First-principles data

Calculations on a Sc(Au)⁰ center in trigonal GaAuSc2Te5 in P3m1, no. 156 (vs. pure elements, 36 atoms/cell) with PET-OMAD-S (machine-learned potential) (remark: doubtful: it includes the strain energy of another functional's geometry) yield a defect formation energy of -3.28 eV.